Simulation summary

crystal; space group; system; theory; remark; result
CoFe3Pt2; No. 123; -; r²SCAN; without LO-TO splitting; highest zone-center phonon frequency 274 cm-1
GaN2Sc; No. 129; lattice parameters set to ScInN2 values; HSE06; doubtful: a control may not isolate what it is meant to, or may not be quite as described; computed band gap 1.87 eV